HISS run on Si dangling bond back-bonded to three Si atoms near the Al₂O₃/Si(001) interface, 0.9 Å into the Si from interface 1, the upper (001) face of Si against Al2O3, total charge +1, reaction: Si-H → bare Si + H in a nearby bond (remark: one path at one site in one model; the products have a lower arrangement; the same calculation in HSE06 missed its lab check) finished: final-state energy relative to the neutral passivated site and a hole at the Si valence-band maximum = 1.25 eV